First-principles data

crystal; symmetry; method; result
Ga2Te3; Cc; DFT (r2SCAN); "hydrostatic piezoelectric charge coefficient 2.01 pC/N; largest shear piezoelectric strain constant 7.1 pC/N; largest squared coupling factor of the thickness-shear mode 0.5 %"
chalcopyrite ZnSiAs2; -; DFT (r2SCAN); "hydrostatic piezoelectric charge coefficient 0.0 pC/N; largest shear piezoelectric strain constant 2.56 pC/N; largest squared coupling factor of the thickness-shear mode 0.2 %"
Na2CdGeO4; I-4; DFT (r2SCAN); "hydrostatic piezoelectric charge coefficient 0.0 pC/N; largest shear piezoelectric strain constant 35.5 pC/N; largest squared coupling factor of the thickness-shear mode 19.6 %"
Bi24Nb2O41; P222; DFT (r2SCAN); "hydrostatic piezoelectric charge coefficient 0.0 pC/N; largest shear piezoelectric strain constant 60.8 pC/N; largest squared coupling factor of the thickness-shear mode 3.7 %"
La4Ga6O15; Ima2; DFT (r2SCAN); "hydrostatic piezoelectric charge coefficient 1.0 pC/N; minimum principal converse piezoelectric coefficient d with the field along the polar axis -0.5 pC/N; largest shear piezoelectric strain constant 25.8 pC/N; largest squared coupling factor of the thickness-shear mode 9.29 %"